Calculated properties

| Crystal | Symmetry | System | Theory | RPBE molecular adsorption energy of O2 [eV] |
|---|---|---|---|---|
| epsilon-SnCu3(010) slab | Cmcm | - | RPBE | -0.34 |
| GaAu14Mg(101) slab | P4/mmm | - | RPBE | -0.36 |
| K2MgAu9 | P2/m | (001) surface | RPBE | -0.78 |
| PtBaSb(10-11) slab | P-6m2 | - | RPBE | -1.74 |